- BaSrAlTaO₆ [F4̄3m], (210) slab: DFT (r2SCAN) surface energy per unit area 1.45 J/m^2
- La₆CoIn₂ [I4/mmm], (110) slab, treated as non-magnetic: DFT (r2SCAN) surface energy per unit area 0.59 J/m^2
- Be₂GaAl₅Si₂N₁₀ [P2₁], (102̄) slab: DFT (r2SCAN) surface energy per unit area 2.01 J/m^2
- Co₂Be [Pnma], (011) slab: DFT (r2SCAN) surface energy per unit area 2.38 J/m^2
- V₃PdAu₂ [Pmmn], (310) slab: DFT (r2SCAN) surface energy per unit area 1.45 J/m^2
- U₄Co₃Ni [R3m], (0001) slab: DFT (r2SCAN) surface energy per unit area 2.03 J/m^2
- ScHf2Ni9 [R-3m], (10-11) surface, no spin: DFT (PBEsol) surface energy per unit area 2.56 J/m^2
- KTlBr4 [Pnma], (211) surface: r2SCAN+rVV10 surface energy per unit area 0.14 J/m^2
- Mn₃Pd [Pmmn], (001) slab: DFT (r2SCAN) surface energy per unit area 1.82 J/m^2
- VCrCo₂Si₂ [P6̄2m], (101̄1) slab: DFT (r2SCAN) surface energy per unit area 2.38 J/m^2
- HfZn₃ [P6₃/mmc], (213̄0) slab: DFT (r2SCAN) surface energy per unit area 1.49 J/m^2
- NaBaTaReO₆ [P4₂/mmc], (001) slab: DFT (r2SCAN) (remark: may be polar) surface energy per unit area 1.29 J/m^2